Computed values

At the DFT-HSE06 level, orthorhombic Cu<sub>4</sub>Ni<sub>3</sub>Ru (space group Cmm2, No. 35) shows a computed electronic band gap of 0.0 eV.